First-principles data

Task: estimate the r2SCAN+U result for rhombohedral Sr₃Ni₂O₆ in R-3c.
Answer: ΔE_f -2.21 eV/atom

Q: What does r2SCAN+rVV10 give for triclinic Sr₂ZrCl₈ in P-1?
A: The ΔE_f is -2.54 eV/atom.

Q: What does r2SCAN give for cubic ScCrF₆ in Fm-3m?
A: The ΔE_f is -3.68 eV/atom.

Task: estimate the r2SCAN result for hexagonal LuScCo₆B₄ in P6/mmm (no spin).
Answer: ΔE_f -0.44 eV/atom

Q: What does r2SCAN give for orthorhombic AgP₃H₆ in I2₁2₁2₁?
A: The ΔE_f is 0.00 eV/atom.

Task: estimate the PBEsol result for TlGaF4 in P4/mbm.
Answer: ΔE_f -2.36 eV/atom

Task: estimate the PBE result for tarbuttite (Zn₂(PO₄)(OH)).
Answer: ΔE_f -1.72 eV/atom

Q: What does r2SCAN give for Ca2PbMoO6 in Cmcm?
A: The ΔE_f is -2.48 eV/atom.

Q: What does r2SCAN give for monoclinic Be₂AlF₇ in C2/m?
A: The ΔE_f is -3.62 eV/atom.

Task: estimate the r2SCAN result for hexagonal Zr₃Ni₂CuAl₃ in P-62m.
Answer: ΔE_f -0.59 eV/atom

Task: estimate the r2SCAN+rVV10 result for tetragonal Nd₂Th₂Si₃S in P4/mmm.
Answer: ΔE_f -1.15 eV/atom

Task: estimate the r2SCAN result for Sm3NiAl3Ge2 in P-62m.
Answer: ΔE_f -0.79 eV/atom

Q: What does r2SCAN give for rhombohedral CaMnN₂ in R-3m?
A: The ΔE_f is -0.86 eV/atom.

Task: estimate the PBE result for trigonal DyRh₂Be₂ in P-3m1.
Answer: ΔE_f -0.32 eV/atom

Q: What does r2SCAN give for rhombohedral Al₄Si₂C₅ in R-3m (no spin)?
A: The ΔE_f is -0.18 eV/atom.

Task: estimate the r2SCAN+U result for rhombohedral MnPd₂F₆ in R3.
Answer: ΔE_f -1.86 eV/atom